Computed values

[rev-vdW-DF2] SiHCl2 adsorbed on Ni/Si-terminated NiSi(111) precovered with 1.9 Me-amd per nm², 1.54 nm² cell, Me-amd: N,N'-dimethylacetamidinate (remark: this method missed its lab check on clean surfaces; the layer rearranges into a higher form than its reference, and a lower one may exist; the search may have missed a lower arrangement of the layer; the clean surface's cell may differ in width): adsorption energy penalty vs. the clean surface (positive = weaker binding) = -0.11 eV
[PW6B95-D3(BJ)//ωB97X-D3(BJ)] gas-phase reaction of InCl3 with (CH3)3CNH2 to form In((CH3)3CNH)Cl2 by proton transfer and HCl elimination: enthalpy change from reactants to products at 298 K = 83.9 kJ mol⁻¹
[ωB97X-D3(BJ)] gas-phase InCl3 + SiH2I2 ligand-exchange product complex before dissociation into InCl2I and SiH2ClI, multiplicity = 1: r_Si–Cl (bond formed during the reaction) = 2.02 Å, Mayer bond order of the Si–Cl bond formed in the reaction = 1.24
[rev-vdW-DF2] Sc(CH3NCH2)(N(CH3)2) adsorbed on Sc/Si-terminated ScSi(010) (axes c < a < b): maximum C-N bond length within the adsorbate = 1.47 Å
[rev-vdW-DF2] the reaction HCOOH* → HCO* + OH* on Rh(111) precovered with 1.3 (Cp) per nm², 1.57 nm² cell: C–O distance in the transition state, breaking bond = 2.01 Å, magnitude of the imaginary frequency at the transition state in the rigid-slab approximation = 245 1/cm, net charge on the adsorbate at the saddle point (Bader partitioning) = -0.63 e, change in forward activation energy on including zero-point energy = -0.05 eV
[r2SCAN on r2SCAN+rVV10 geometries] pristine monoclinic HfO2(-111), Nb atom (in Cl4Nb; bonded to 4 Cl, and to 2 O of the surface) of reacted NbCl5 (split into Cl4Nb (on Hf and O) and Cl (on Hf)), coverage 0.76 × 10¹⁴ cm⁻² (remark: other products may be lower; less sure, as electrons probably drifted into a level that the hole pulls down): atoms-in-molecules (AIM) charge on Nb with the core vacancy present and its charge counted = 2.28 e, adsorbate Bader electron gain in the core-hole state (overstates charge transfer) = 0.55
[HISS] interstitial oxygen near the interface between amorphous HfO2 and the underlying amorphous Al2O3, in amorphous Al2O3, 1.9 Å from interface 1, coordinated by 1 Al and 2 Hf in charge state +2 and by 2 Al and 1 Hf in charge state -2 (remark: one site in one model; the defect moves or rebonds away from this site; not converged with the cell's size; its depth differs with its charge; the same calculation in HSE06 missed its lab check): (+2/0) charge transition level above the VBM of amorphous HfO2 = 1.15 eV, (0/-2) charge transition level above the VBM of amorphous HfO2 = 3.09 eV
[r2SCAN + transition-state theory with a kT/h prefactor] vacant O site near the boundary between non-crystalline La2O3 and non-crystalline HfO2, 2.3 Å into the amorphous HfO2 from interface 1, total charge +1, reaction: H in the O vacancy → the vacancy + H on a nearby anion (remark: one path at one site in one model; not checked against measurements): log10(k_f/s⁻¹) with zero-point energy correction at 125 °C = -32.5, log10(k_f/s⁻¹) with zero-point energy correction at 400 °C = -13.7, log10 k_−1 (k_−1 in s⁻¹, reverse step, ZPE-corrected) at 125 °C = 11.0, log10 k_−1 (k_−1 in s⁻¹, reverse step, ZPE-corrected) at 400 °C = 12.0